First-principles data

trigonal InWO<sub>4</sub> [P-3m1, no. 164], element: O
functional: HSE06, with a core hole
range of the O 1s binding energies over the sites in HSE06: 0.43 eV

triclinic FeSb<sub>2</sub>O(CO<sub>2</sub>)F<sub>11</sub> [P1, no. 1], element: O
functional: HSE06, with a core hole
range of the O 1s binding energies over the sites in HSE06: 1.68 eV